DFT results

Within DFT-HSE06, Pd2Se3S [P21] is found to have a computed Eg (direct) of 1.37 eV.
Within DFT-PBEsol, ZnLaCsTe3 [Cmcm, #63] is found to have a computed Eg (direct) of 1.51 eV. In experiments on it, the band gap is 2.12 eV (orthorhombic, approximate).
Within HSEsol, GaCdSiN3 [Cc, #9] is found to have a computed Eg (direct) of 3.71 eV, a volumetric mass density of 6.11 g cm⁻³ and a decomposition energy ΔEd (compound minus competing phases) of 45 meV/atom.
WSrBaO5 [P21/m, #11] was studied in DFT-r2SCAN, where its computed Eg (direct) equals 3.22 eV.
Within DFT-HSE06, CsBrF2 [R-3m, #166] is found to have a computed Eg (direct) of 4.97 eV.
Within DFT-r2SCAN, Cu2BaO3 [I41/amd, #141] is found to have a computed Eg (direct) of 1.00 eV.
Within r2SCAN+U, MnFeO4H2 [Cc, #9] is found to have a computed Eg (direct) of 1.40 eV.
LiI [Im-3, #204] was studied in DFT-HSE06, where its computed Eg (direct) equals 5.49 eV, its volumetric mass density equals 1.24 g cm⁻³ and its decomposition energy ΔEd (compound minus competing phases) equals 137 meV/atom. In the lab, LiI (B1, Fm-3m) shows a density of 4.06 g/cm³. In the lab, LiI (Fm-3m) shows a band gap of 6.0 eV.